First-principles data

Within DD-PBE0 on HSE06 geometries, an Ir interstitial defect in Si (charge 0, spin 1/2, about Cs symmetry, nucleus: Si with 4 Si at 2.33 to 2.37 Å, 2.33 Å from the atom with the most spin) is found to have a N↑ − N↓ in the atom's Voronoi cell of 0.012 electrons.
O on C's site next to a vacancy of Si in 4H-SiC (P63mc) (4H polytype, charge +1, spin 3/2, on the hexagonal site of C and the quasi-cubic site of Si, about Cs symmetry, nucleus: Si with 4 C at 1.85 to 1.89 Å, 1.85 Å from the atom with the most spin, mean of 4 alike) was studied in r2SCAN on HSE06 geometries (remark: a state with opposed spins is lower; not HSE06's ground state), where its N↑ − N↓ in the atom's Voronoi cell equals 0.009 electrons.
A vacancy of O next to a vacancy of O in monoclinic HfO2 (P21/c) (charge +1, spin 1/2, on the O site with 4 Hf at a mean 2.20 Å and the O site with 3 Hf at a mean 2.08 Å, about C1 symmetry, nucleus: Hf with 5 O at 2.03 to 2.23 Å, 3.43 Å from the atom with the most spin) was studied in r2SCAN on HSE06 geometries, where its N↑ − N↓ in the atom's Voronoi cell equals 0.192 electrons.
The B–vacancy complex (B_Si–Vac_N) in beta-Si₃N₄ (charge +1, spin 1/2, on the N site with 3 Si at a mean 1.73 Å, about Cs symmetry, nucleus: Si with 3 N at 1.69 to 1.70 Å, with the most spin, mean of 2 alike) was studied in r2SCAN on HSE06 geometries (remark: this charge is never the stable one), where its N↑ − N↓ in the atom's Voronoi cell equals 0.304 electrons.